First-principles data

At the r2SCAN meta-GGA level, a neutral He_i center in Y2SSe2 (Cmcm, orthorhombic) (30-atom supercell, referenced to the pure elements) shows a defect formation enthalpy ΔH_f of 0.9 eV.